DFT results

According to rigid-ion Morse (force field), Ca3MgTi4O12 (Pm) (remark: doubtful: the cell and its end members may not have kept one structure) has a mixing energy relative to CaTiO3 and MgTiO3 in the Pnma structure of 17.56 meV atom⁻¹. According to WC, CaMg3Ti4O12 (Pm) (remark: doubtful: it includes the strain energy of another functional's geometry) has a mixing energy relative to CaTiO3 and MgTiO3 in the Pnma structure of 13.28 meV atom⁻¹.